{"formula": "LiPdCuAs", "sg": "F-43m", "xc": "r2SCAN meta-GGA", "volume [Å³ per atom]": 13.6}
{"formula": "ordered Na₀.₅Li₀.₅Bi", "sg": "P4/mmm", "xc": "DFT (PBEsol)", "phonon-limited resistivity at 300 K [μΩ cm]": 15.2}
{"formula": "La₂GeI₂", "sg": "R3̄m", "xc": "rev-vdW-DF2", "density [g/cm³]": 5.42, "energy above competing phases [meV/atom]": -10}
{"formula": "Cs₂Na₃(CN₂)₂(N₃)", "sg": "Fmmm", "xc": "r2SCAN meta-GGA", "calculated least direct gap [eV]": 3.32}
{"formula": "Li2IrN", "sg": "Immm", "xc": "anisotropic Eliashberg theory in r2SCAN", "superconducting temperature by anisotropic Eliashberg theory in r2SCAN [K]": 2.5}
{"formula": "BaSrBiTaO₆", "sg": "P2₁", "xc": "r2SCAN meta-GGA", "electron mass in the lightest direction [mₑ]": 0.59, "electron mass in the heaviest direction [mₑ]": 1.65, "density-of-states mass of the electrons [mₑ]": 1.04, "electrons' distance to the next band at their edge [eV]": 0.20, "electrons' least distance to the next band, among the states near their edge [eV]": 0.15, "distance from the electrons' edge to the other spin's [eV]": 0.00}
{"formula": "cesium palladium hydride (CsPd₂H)", "sg": "Fd3̄m", "xc": "DFT (PBEsol)", "magnetic moment [μB per atom]": 0.00}
{"formula": "lead oxide (PbO)", "sg": "R3m", "xc": "r2SCAN meta-GGA", "electron effective mass [electron masses]": 0.27}
{"formula": "cubic CaZrF₆", "xc": "r2SCAN meta-GGA", "electronic permittivity": 1.90, "lowest optical vibration at Γ [cm⁻¹]": 18, "highest vibration at Γ, with the longitudinal shift [cm⁻¹]": 629, "mean frequency of the polar vibrations [cm⁻¹]": 201}
{"formula": "cesium lithium iridium iodide (Cs₂LiIrI₆)", "sg": "Fm3̄m", "xc": "r2SCAN meta-GGA", "magnetic moment [μB per atom]": 0.00}
{"formula": "magnesium scandium sulfide (MgSc₂S₄)", "sg": "Fd3̄m", "xc": "PBEsol, quasi-harmonic to first order", "mean linear thermal expansion at 300 K by PBEsol [10⁻⁶/K]": 7.1, "mean linear thermal expansion from 300 to 1000 K by PBEsol [10⁻⁶/K]": 8.0, "mean Grüneisen parameter at 300 K by PBEsol": 0.90, "thermal pressure coefficient at 300 K by PBEsol [MPa/K]": 1.57}
{"formula": "Ba4Te3", "sg": "I-43d", "xc": "r2SCAN+rVV10", "volume [Å³ per atom]": 39.5}